With r2SCAN, we obtain for CoRh6Ir5 (Immm) a states at the Fermi level of 1.06 per eV per atom.
Calculations on CoNiPd6 (P4/mmm) with r2SCAN yield a site moments (Co) of 2.30 μB and a site moments (Ni) of 1.05 μB.
With r2SCAN, we obtain for MgMo2O7 (P21) a mean Bader basin volume (Mg) of 5.1 Å³, a mean Bader basin volume (Mo) of 11.4 Å³ and a mean Bader basin volume (O) of 17.9 Å³.
With r2SCAN+rVV10 shifted to the HSE06 gap, we obtain for BaGd2Se4 (Pnma) a refractive index at long wavelengths of 2.51, an electronic permittivity of 6.30, a refractive index at 589 nm of 2.71, a birefringence at long wavelengths of 0.059, a birefringence at 589 nm of 0.084 and an onset of direct absorption at 1 per μm of 2.73 eV.
With r2SCAN, we obtain for V5Rh4Pt (P4/mmm) a states at Fermi level with spin-orbit coupling of 0.91 per eV per atom and a cohesive energy with spin-orbit coupling of 5.38 eV/atom.
Calculations on RbAgCu2I4 (I222) with r2SCAN+rVV10 yield a distance to the next valence band of 0.54 eV.
Calculations on CaLaNi4Ge4 (P4/mmm) with r2SCAN yield an interband ε2 (3 eV) of 9.8 and an interband ε2 (5 eV) of 8.8.
With r2SCAN, we obtain for ordered Hf0.75Zr0.25As0.5P0.5 (P3m1) a states at the Fermi level of 0.24 per eV per atom.